First-principles data

intermetallic Ni4Au (Immm, No. 71) by EAM (force field) -> polycrystalline shear modulus in the Voigt-Reuss-Hill approximation 49.03 GPa, Hill-averaged Young's modulus 132.2 GPa, VRH Poisson's ratio 0.348, longitudinal wave speed c_L in a polycrystal 4.220 km s⁻¹, transverse elastic wave velocity in the polycrystal 2.039 km s⁻¹, Θ_D (elastic) 296.7 K
Ni2MnFe (P4/mmm), 1 + 1 superlattice by PET-OMat-S (machine-learned potential) (remark: not the ground state) -> polycrystalline shear modulus in the Voigt-Reuss-Hill approximation 70.35 GPa, Hill-averaged Young's modulus 168.3 GPa, elastic constant C11 116.2 GPa, elastic constant C12 48.65 GPa, elastic constant C13 97.13 GPa, elastic constant C33 222.0 GPa
tantalum niobium nitride (TaNbN2) (Pbcm, No. 57), 2/2 superlattice by PET-OMat-S (machine-learned potential) -> polycrystalline shear modulus in the Voigt-Reuss-Hill approximation 177.2 GPa, Hill-averaged Young's modulus 452.1 GPa, VRH Poisson's ratio 0.276, longitudinal wave speed c_L in a polycrystal 7.038 km s⁻¹, transverse elastic wave velocity in the polycrystal 3.915 km s⁻¹, Θ_D (elastic) 586.5 K
intermetallic Co8FeAg (P2/m, No. 10), 1/1 superlattice by MACE-MPA-0 (machine-learned potential) -> polycrystalline shear modulus in the Voigt-Reuss-Hill approximation 76.87 GPa, Hill-averaged Young's modulus 200.6 GPa, VRH Poisson's ratio 0.305, longitudinal wave speed c_L in a polycrystal 5.534 km s⁻¹, transverse elastic wave velocity in the polycrystal 2.931 km s⁻¹, Θ_D (elastic) 428.6 K
diplatinum silicide (Pt2Si) (I4/mmm, No. 139) by PBEsol (remark: doubtful: differences from other cells or methods may come from unequal k-meshes, smearings or other settings) -> polycrystalline shear modulus in the Voigt-Reuss-Hill approximation 69.04 GPa, Hill-averaged Young's modulus 188.3 GPa, elastic constant C13 193.1 GPa, elastic constant C33 259.5 GPa
silver bismuth antimonide (Ag2BiSb) (Pmma, No. 51), 1/1 superlattice by PET-OMAD-S (machine-learned potential) (remark: doubtful: it relaxed to a cell whose proportions differ from the given one's by over 8%) -> polycrystalline shear modulus in the Voigt-Reuss-Hill approximation 17.96 GPa, Hill-averaged Young's modulus 49.74 GPa, frequency of the highest optical mode at Γ in the computed cell 151.1 cm-1, VRH Poisson's ratio 0.384, longitudinal wave speed c_L in a polycrystal 3.100 km s⁻¹, transverse elastic wave velocity in the polycrystal 1.344 km s⁻¹
nickel palladium platinum silicide (Ni2PdPtSi2) (P2_1/m, No. 11), 2/2 superlattice by PET-OMat-S (machine-learned potential) -> polycrystalline shear modulus in the Voigt-Reuss-Hill approximation 61.33 GPa, Hill-averaged Young's modulus 166.5 GPa, VRH Poisson's ratio 0.357, longitudinal wave speed c_L in a polycrystal 5.198 km s⁻¹, transverse elastic wave velocity in the polycrystal 2.449 km s⁻¹, Θ_D (elastic) 350.3 K
intermetallic WRh2Ni (I4/mmm, No. 139) by PET-OMat-S (machine-learned potential) -> polycrystalline shear modulus in the Voigt-Reuss-Hill approximation 124.6 GPa, Hill-averaged Young's modulus 323.9 GPa, elastic constant C11 370.8 GPa, elastic constant C12 201.2 GPa, elastic constant C13 220.5 GPa, elastic constant C33 409.4 GPa